We ran MS0 on the (110) surface of IrGe [Pnma] (9.0 Å film) and found that its work function is 4.7 eV.

When LaBa$_{8}$ (100) [I4/mmm] (6.3 Å film) is calculated with WC, the work function is 0.6 eV.

When Ag$_{4}$Pd$_{5}$Mg (101) [P4/mmm] (12.3 Å film) is calculated with PBEsol (remark: doubtful), the work function is 4.6 eV.

When V substituting for Zr in a sheet of Hf3Zr2Se10 (1 in 4) is calculated with PBEsol, the work function is 5.4 eV.

When Pd$_{2}$B (001) [Pnnm] (6.2 Å film) is calculated with LDA, the work function is 5.1 eV.

We ran r2SCAN on Zn$_{6}$Ni$_{5}$Co (010) [Cmmm] (17.4 Å film) and found that its work function is 4.7 eV.

We ran PBEsol on a (10-11) film of Ni$_{2}$PdCo$_{2}$ (about 9 Å thick (on the ordered crystal's own axes), with Pt for the outermost Pd) and found that its work function is 5.0 eV.

When GaNiV (110) [I4mm] (3.8 Å film) is calculated with vdW-DF3-opt1, the work function is 4.7 eV.

When a (10-11) film of Bi$_{3}$SnAu$_{3}$ (about 14 Å thick (on the ordered crystal's own axes), with Pb for the outermost Bi) is calculated with HSE06, the work function is 3.7 eV.

When a (010) film of Pd$_{3}$MgP (about 8 Å thick (on the ordered crystal's own axes), with Zn for the outermost Mg) is calculated with r2SCAN, the work function is 4.9 eV.

When In$_{5}$Y$_{4}$Ba (110) [P4/mmm] (8.0 Å film) is calculated with HSE06, the work function is 3.5 eV.

When Sn$_{6}$Ru$_{4}$Ca (001) [I-42m] (14.7 Å film) is calculated with rMS-RPBEl, the work function is 4.5 eV.

When PdCoTi$_{2}$ (110) [P4/mmm] (7.9 Å film) is calculated with PBEsol, the work function is 4.1 eV.

We ran r2SCAN on Hf$_{2}$CSn (11-20) [R3m] (9.9 Å film) and found that its work function is 3.6 eV.

When the (100) surface of TaMo [C2/m] (7.9 Å film) is calculated with r2SCAN, the work function is 3.9 eV.

When Pd$_{4}$MnTi$_{3}$ (110) [P4/mmm] (6.5 Å film) is calculated with r2SCAN (remark: doubtful), the work function is 4.4 eV.